[transition-state theory with Eckart tunneling on r2SCAN-D4//ωB97X-D3(BJ)] the gas-phase ligand exchange TaF5 + Si2H6 → TaHF4 + SiH3SiH2F (remark: not checked against measurements): log10 of the high-pressure-limit rate constant (cm³ molecule⁻¹ s⁻¹) at 100 °C = -23.9, log10 of the high-pressure-limit rate constant (cm³ molecule⁻¹ s⁻¹) at 200 °C = -21.9, log10 of the high-pressure-limit rate constant (cm³ molecule⁻¹ s⁻¹) at 300 °C = -20.5, log10 of the high-pressure-limit rate constant (cm³ molecule⁻¹ s⁻¹) at 400 °C = -19.5